Simulation summary

formula  system  functional  remark  E$_{kin}$,slab(t = 37.7 fs) [eV]  E$_{kin}$,slab(t = 53.6 fs) [eV]  E$_{kin}$,slab(t = 78.8 fs) [eV]  E$_{kin}$,slab(t = 102.8 fs) [eV]  E$_{kin}$,slab(t = 144.8 fs) [eV]  E$_{kin}$,slab(t = 165.8 fs) [eV]
bare monoclinic HfO2(-111)  one impact of a neutral 25 eV Ar atom, incident along the normal, on a line that passes 0.83 Å from O 1.0 Å below the top and 1.46 Å from Hf 1.5 Å below the top, slab at 0 K, depths below the host's highest atom, negative above it  r2SCAN molecular dynamics  one trajectory, not a mean  8.61  9.03  8.83  7.97  7.51  6.91